Calculated properties

formula, space group, theory, CIE L*, a* value, CIE 1976 b* coordinate, CIELAB chroma
rhombohedral Ti2NbMo2, No. 166, r2SCAN meta-GGA, 80, 0.00, 2, 2